Calculated properties

SCAN+rVV10 predicts that ScIn3N4 (space group P-43m) has an excess enthalpy over a mechanical mixture of F-43m InN and F-43m ScN of 6.610 meV atom⁻¹.